Computed values

Q: What does ωB97M-V//ωB97X-D3(BJ) give for the dissociation of IrF4⁻ into IrF3 and F⁻ in the gas phase (remark: not checked against measurements)?
A: The energy of dissociation at 0 K is 4.74 eV.

Q: What does PBEsol give for gallium and vanadium co-doped tetragonal-phase Hf0.5Zr0.5O2 (P42/nmc), at 9.38% and 9.38% of cation sites, respectively (fully relaxed, single Hf13Zr13Ga3V3O64 SQS) (remark: not checked against measurements; the tetragonal cell is distorted, and is tetragonal only on average)?
A: The computed band gap (counting any defect levels) is 2.18 eV.

Q: What does ωB97M-V//ωB97X-D3(BJ) give for the EI fragmentation Ru(C2H4)(CO)4 + e⁻ → [CO]⁺ + Ru(C2H4)(CO)3 + 2e⁻ (gas phase) (remark: not checked against measurements)?
A: The thermodynamic threshold (T = 0 K) is 15.63 eV.

Task: estimate the transition-state theory on HSE06-D3(BJ)//r2SCAN+rVV10 result for the reaction HfCp(OMe)3 → Hf(C5H5)(OMe)2* + OMe* (opening one of the surface's Si-Si bonds; HfCp(OMe)3 = (cyclopentadienyl)trimethoxohafnium) on Si(100)-(2×1) with two H per dimer, one on each dimer atom (in-plane cell area 1.18 nm², pressure of the gas 10 Pa) (remark: r2SCAN+rVV10 missed its lab check on sticking probabilities; a lower path may exist; the product can fall back, so it assumes a further step that takes 1 s; with estimated vibrations).
Answer: log10 of the site-normalised net rate (s⁻¹) at 150 °C, parallel reactions not considered -28.6, log10 of the site-normalised net rate (s⁻¹) at 250 °C, parallel reactions not considered -26.5, log10 of the site-normalised net rate (s⁻¹) at 350 °C, parallel reactions not considered -25.0 and log10 of the site-normalised net rate (s⁻¹) at 450 °C, parallel reactions not considered -23.9

Task: estimate the HISS result for nitrogen substituting for oxygen in amorphous indium gallium zinc oxide (In:Ga:Zn = 2:1:3) (O site, d(O–Zn) = 1.98, 2.02 Å and d(O–In) = 2.07, 2.23 Å in the defect-free cell, E_F = E_CBM, chemical potentials from ½N2 and ½O2) (remark: a learned potential made the glass; not checked against measurements, and a related check on crystals missed; one site in one model).
Answer: defect formation energy E^f[X^q] for q = +1 6.69 eV and defect formation energy E^f[X^q] for q = -1 3.86 eV

Task: estimate the rev-vdW-DF2 result for SiN(C(CH3)(NCH3))(CH3) adsorbed on a nickel/silicon-terminated NiSi(111) slab.
Answer: q_ads (Bader) -0.31 e, ΔΦ (after minus before adsorption) at one adsorbate per 1.16 nm² -1.59 eV and maximum harmonic vibrational wavenumber of the adsorbate 3072 cm⁻¹

Q: What does binary-encounter-Bethe (BEB) theory on Hartree-Fock orbitals with an ωB97M-V threshold give for gaseous Hf(OEt) (name: ethoxohafnium) (remark: not checked against measurements; its ionization threshold is unsure; Hartree-Fock's electronic state may differ from DFT's)?
A: The total electron-impact ionization cross section Q_ion(8 eV) is 1.04 Å², the total electron-impact ionization cross section Q_ion(10 eV) is 2.46 Å², the total electron-impact ionization cross section Q_ion(12 eV) is 3.56 Å², the total electron-impact ionization cross section Q_ion(15 eV) is 5.10 Å², the total electron-impact ionization cross section Q_ion(20 eV) is 7.55 Å² and the total electron-impact ionization cross section Q_ion(30 eV) is 10.6 Å².

Task: estimate the r2SCAN result for the bcc Mo(110)/melt-quenched TiN/bcc Mo(110) junction with a TiN thickness of about 10 Å (mean of 3 small samples, listed from the bottom up, close-packed rows parallel) (remark: this method missed its lab check; a learned potential made the glass; the film has reacted with the leads).
Answer: rigid W_sep at the weakest rigid cut 4.69 J m-2 and relaxed work of separation at the weakest rigid cut 3.16 J m-2

Q: What does r2SCAN+rVV10 give for a free-standing (111) film of 5 cation layers cut from cubic P-43m HfO2 (at -6% biaxial strain, bare, held to its symmetry) (remark: not checked against measurements; keeps its phase only while its symmetry is held)?
A: The layer-averaged cation Bader charge (cation layer 1, numbered from the positive face of the polarisation) is 2.66 e, the layer-averaged cation Bader charge (cation layer 2, numbered from the positive face of the polarisation) is 2.66 e, the layer-averaged cation Bader charge (cation layer 3, numbered from the positive face of the polarisation) is 2.66 e, the layer-averaged cation Bader charge (cation layer 4, numbered from the positive face of the polarisation) is 2.66 e and the layer-averaged cation Bader charge (cation layer 5, numbered from the positive face of the polarisation) is 2.66 e.

Task: estimate the HSE06 ΔSCF result for an O atom (bonded to 1 Si at 1.61 Å and 1 Hf at 1.93 Å with an angle of 169°; 0.7 Å into the amorphous HfSiO4 from the interface) in a stack of Si(001)–HfSiO4 interface (remark: atoms' shifts narrowly missed their lab check; one small model of the interface).
Answer: ΔE_B(O 1s) referenced to the average line position inside the a-HfSiO4 layer -0.84 eV

Q: What does ωB97X-D3(BJ) give for gaseous SF5Cl⁻ (doublet, anion of: chloropentafluorosulfur)?
A: The Hirshfeld charge on S is 0.44 e, the lowest F Hirshfeld atomic charge is -0.21 e, the Hirshfeld charge of the most positive fluorine atom is -0.16 e, the Hirshfeld charge on Cl is -0.44 e, the Hirshfeld spin on S is 0.24 and the minimum Hirshfeld spin population on any F atom is 0.00.

Task: estimate the r2SCAN-D4//ωB97X-D3(BJ) result for the reactant complex of the gas-phase protolysis WOCl4 + (CH3)3CNH2 → WO((CH3)3CNH)Cl3 + HCl (singlet) (remark: not checked against measurements).
Answer: relative enthalpy ΔH at 298 K (isolated reactants taken as zero) -92.9 kJ/mol